Calculated properties

Compound & Symmetry & Case & Method & Remark & Result \\
\hline
ZnGa4As4S(11-20) surface & R3m & 7.9 Å thick layer & r²SCAN+D3(BJ)-ATM & - & theoretical band gap 1.45 eV \\
MoVS2Se2 & Pm & neutral S on the Mo site (S_Mo) (next to 4 S and 2 Se), 24-atom host supercell & TM & - & density of states within about 0.4 eV of the Fermi level 0.352 states/eV per atom; spin polarisation near the Fermi level -14.80 %; net spin moment of the cell 3.557 μB; largest spin moment on one atom 0.868 μB \\
Sc3RhCo2(101) surface & P4/mmm & 11.8 Å thick layer & HSE06 & - & spin polarisation near the Fermi level 20.65 %; largest spin moment on one atom 1.889 μB \\
CsMnVCl6(11-20) surface & P312 & 12.6 Å thick layer & HSE06 & - & electron affinity 4.78 eV \\
Hf2Ti3CN4(110) surface & I4mm & 4.4 Å thick layer & PET-OMat-S (machine-learned potential) & - & surface energy 1.29 J/m² \\
MgSnN2 & - & (100) film, about 9 Å thick ({10-10} on the underlying hexagonal axes), with Ge for the outermost Sn & r2SCAN & - & electron affinity 4.00 eV \\
Zr2Ti3Ni2 & C2/m & Au substitutional on Ni (AuNi), 1 out of 8 & r2SCAN & - & lattice constant a 10.24 Å; lattice constant b 4.014 Å; lattice constant c 6.669 Å; mean distance from the doped site to its 10 nearest neighbours 2.803 Å; change in volume per atom 1.584 % \\
Ca3Mg2Au3 & P63/mcm & neutral Au vacancy, 32-atom cell, from the pure elements & AM05 & doubtful: it includes the strain energy of another functional's geometry & formation energy 1.72 eV \\
ordered CsRu2As1.5P0.5 & Amm2 & - & SevenNet-0 (machine-learned potential) & - & volume 24.6 Å³ per atom \\
Ca6CuPd2Au3 & Cmmm & - & PBEsol & - & formation energy -0.59 eV per atom \\
Rb2InBiBr6 & R3 & - & HSE06 & - & theoretical band gap 2.28 eV \\
Sc4Pd2NiZn & R-3m & - & PET-OMat-S (machine-learned potential) & - & lowest optical phonon at the zone centre (negative if imaginary) 58.06 cm⁻¹ \\
MgAl2SeS3 & Cm & - & SCAN & doubtful: it includes the strain energy of another functional's geometry & energy of mixing from MgAl2Se4 and MgAl2S4 in the I-42m structure 3.856 meV/atom \\
Ti8Nb & I4/mmm & (110) surface, 18.4 Å film & r2SCAN & - & density of states within about 0.2 eV of the Fermi level 1.717 states/eV per atom \\
InSn3Se4(110) surface & P4/mmm & 14.8 Å thick layer & BEEF-vdW & doubtful: the k-mesh, or the interpolation on it, may be too coarse & density of states within about 0.2 eV of the Fermi level 0.242 states/eV per atom \\
BaSr3O8 & Immm & - & r2SCAN & - & formation energy -2.07 eV per atom \\
Ca4RhPd3 & P4/mmm & - & OFR2 & - & density of states within about 0.4 eV of the Fermi level 0.396 states/eV per atom \\
La4Bi3Te & I4/mmm & Pb substituting for Bi (site 2 of 2), 16.7% Pb & r2SCAN & - & density of states within about 0.4 eV of the Fermi level 0.257 states/eV per atom \\
Mg2IrZn2(001) surface & C2/c & 9.9 Å thick layer & r²SCAN+D3(BJ) & - & density of states within about 0.2 eV of the Fermi level 0.311 states/eV per atom \\
Hf5AlSn2 & C2/c & neutral Sn-on-Al antisite, 32-atom cell, from the pure elements & HSE06 & doubtful: it includes the strain energy of another functional's geometry & formation energy -0.11 eV \\
YScO3 & R-3 & (10-11) surface, 18.2 Å film & r²SCAN+D3(BJ)-ATM & - & ionization energy 4.80 eV \\
HfCuGe2 & P4/nmm & Y substitutional on Hf (YHf), 1 out of 8 & AM05 & - & density of states within about 0.4 eV of the Fermi level 0.387 states/eV per atom \\
Hf2NbC3 & P-3m1 & neutral vacancy on the C sublattice (VC) (next to 3 Hf and 3 Nb), 24-atom host supercell & LDA & - & density of states within about 0.4 eV of the Fermi level 0.272 states/eV per atom \\
Rh4Co(110) surface & I4/m & 4.2 Å thick layer & HSE06 & - & density of states within about 0.2 eV of the Fermi level 0.482 states/eV per atom; spin polarisation near the Fermi level -48.31 %; largest spin moment on one atom 2.454 μB \\
Ba5Sr4 & I4/mmm & neutral vacancy on the Ba sublattice (VBa) (next to 8 Ba), barium-rich, 27 atoms/cell & r2SCAN & - & formation energy 1.05 eV \\
Ba2RuO2Se2(010) surface & C2/m & 4.0 Å thick layer & HSE12s & doubtful: it includes the strain energy of another functional's geometry & surface energy 0.56 J/m² \\
W5Mo7 & C2/m & - & MACE-MPA-0 (machine-learned potential) & without LO-TO splitting & highest zone-center phonon 251 cm⁻¹ \\
LaYGeSe & R3m & P substitutional on Ge (PGe), 1 out of 7 & PET-OMAD-S (machine-learned potential) & - & substitution energy -1.67 eV \\
Li3LaAs2(10-10) surface & P-3m1 & 14.9 Å thick layer & HSE06 & - & mean distance to the nearest neighbour 2.617 Å; distance between the film's outermost nuclei 13.79 Å; shortest distance between two atoms 2.385 Å \\
Mg4PdAu2 & R-3m & - & PET-OMAD-S (machine-learned potential) & - & formation energy -0.59 eV per atom \\
W2MoVSe8 & Pmm2 & neutral vacancy on the Se sublattice (v_Se) (site 4 of 4), relative to the pure elements, supercell of 24 atoms & r²SCAN+rVV10 & doubtful: the cells may be in different spin or electronic states, so their differences needn't come from the stated change & formation energy 2.47 eV \\
AgGe2As3 & Cc & (010) surface, 12.2 Å film & r2SCAN & - & mean distance to the nearest neighbour 2.421 Å; distance between the film's outermost nuclei 10.23 Å; shortest distance between two atoms 2.348 Å \\